First-principles data

DFT (PBEsol) gives Mo_Ti (4-fold site) in Ti8C4N [No. 166] (1 out of 16) an average DOS within approximately ±0.4 eV of the Fermi level of 0.469 states/eV per atom. DFT (LDA) predicts that Ti6CSb2 [P-62m] has an average DOS within approximately ±0.4 eV of the Fermi level of 0.916 states/eV per atom. hybrid DFT (HSE06) predicts that VPt2Pd [No. 123] has an average DOS within approximately ±0.4 eV of the Fermi level of 0.522 states/eV per atom, a spin polarisation of the electronic states near the Fermi level of 27.42 % and a largest local magnetic moment (spin contribution) of 1.962 Bohr magnetons. DFT (LDA) predicts that neutral V_Ni in NiCo2Te4 [No. 141] (periodic cell with 28 atoms) has an average DOS within approximately ±0.4 eV of the Fermi level of 0.534 states/eV per atom. SG4 gives a neutral Cu-on-Ti antisite in TiPtAuCu [I-4m2] (32-atom cell) an average DOS within approximately ±0.4 eV of the Fermi level of 0.585 states/eV per atom. HSEsol predicts that ZrTi4VN6 [No. 1] has an average DOS within approximately ±0.4 eV of the Fermi level of 0.309 states/eV per atom. r2SCAN+SOC gives Te_As in Sc4PAsSb2 [No. 10] (1 out of 4) an average DOS within approximately ±0.4 eV of the Fermi level of 0.211 states/eV per atom. DFT (r2SCAN) gives Ru substituting for V in VCo3 [Pm-3m] (1 in 8) an average DOS within approximately ±0.4 eV of the Fermi level of 0.956 states/eV per atom.